Simulation summary

compound  system  theory  remark  electric quadrupole coupling constant C_Q of the ²H nucleus [MHz]  quadrupolar asymmetry parameter η_Q
amorphous InGaZnO4 quenched at 270 K/ps  H atom (neighbours In at 1.92 Å (which has 4 O), In at 2.06 Å (4 O); nearest O at 2.62 and 2.74 Å) at an O vacancy holding one H (charge +1; as H on metal; the missing O was bonded to 2 In and 2 Zn; nearest metals In at 1.9 Å, In at 2.4 Å, Zn at 2.8 Å, Zn at 2.8 Å and Zn at 3.0 Å)  r²SCAN  such values missed their lab check, which had only other elements; a learned potential made the glass  0.030  0.80